Cs2SiP2 in Ibam, No. 72 | r²SCAN | electronic permittivity: 5.21
GeSb2 in Pnma, No. 62 | r²SCAN | calculated band gap: 0.00 eV